DFT results

Task: estimate the r²SCAN result for Zr2Sn3 (space group C2/m).
Answer: plasma energy 3.11 eV, r.m.s. Fermi speed 4.73 ×10⁵ m/s, interconnect figure of merit ρλ 26.4 ×10⁻¹⁶ Ω m², plasma frequency along the direction where it is lowest 2.50 eV, highest plasma frequency ωp in any direction 3.45 eV and ρλ product along the best axis 20.1 ×10⁻¹⁶ Ω m²

Task: estimate the r²SCAN result for Ga₅Pt₃Zr₂ (space group Cmc2₁).
Answer: gallium 4p occupation number per atom 2.2 and normalized first moment of the occupied Ga 4p projected density of states about EF -3.72 eV

Q: What does r²SCAN give for GeLi₂PbS₂Se₂ (space group C2)?
A: The splitting of the top two valence bands is 0.24 eV.

Q: What does r²SCAN give for Cr₅Ga (space group Cmmm)?
A: The magnetic moment is 0.0 μ_B/atom.

Q: What does r²SCAN+rVV10 give for GeNbRbS₅ (space group P-1)?
A: The formation energy relative to the convex hull is 17 meV atom⁻¹, the E_coh is 4.36 eV per atom and the theoretical density is 3.42 g/cm³.

Q: What does r²SCAN give for Mo₂Si₆Ta (space group C222)?
A: The K0 is 212 GPa.

Q: What does r²SCAN give for AuBe₄Cu (space group F-43m)?
A: The zz component of the Cu electric-field-gradient tensor in its principal axis system is 0.00 ×10²¹ V/m², the zz component of the Au electric-field-gradient tensor in its principal axis system is 0.00 ×10²¹ V/m², the zz component of the Be electric-field-gradient tensor in its principal axis system is -0.37 ×10²¹ V/m², the asymmetry parameter of the electric field gradient at Be is 0.00, the Be quadrupolar coupling magnitude is 0.479 MHz and the highest zero-field quadrupole resonance frequency of the Be nuclei is 0.240 MHz.

Q: What does r²SCAN give for the Mössbauer hyperfine parameters of 119Sn in AgO₂₄P₆Sn₄ (space group P-1)?
A: The average Mössbauer isomer shift (IS) referenced to CaSnO₃ or SnO₂ is -0.29 mm/s.